Computed values

pyridine adsorbed on bare amorphous InGaZnO4, intact molecule, surface coverage 0.86 nm^-2; ωB97M-V//r2SCAN+rVV10 (remark: not checked against measurements; one small patch, and a learned potential made the glass); adsorption energy (negative if bound): -1.92 eV